{"compound": "ordered In₀.₅Ga₀.₅N", "space_group": "P3m1, trigonal", "method": "PET-OMAD-S (machine-learned potential)", "formation energy per atom [eV/atom]": -0.24}
{"compound": "MgSiO₃", "space_group": "R32, rhombohedral", "method": "PBEsol+D3", "remark": "doubtful: it includes the strain energy of another functional's geometry", "formation energy per atom [eV/atom]": -2.84, "measured": "MgSiO3 (I): formation enthalpy = -1548.9 kJ/mol (298.15 K, HF solution calorimetry)"}